DFT results

At the DFT-PBEsol level, CsYTl2I6 (R3) shows an average ε∞ of 4.297, a polarization-averaged long-wavelength refractive index of 2.073 and a Δn (ne − no) of -0.023.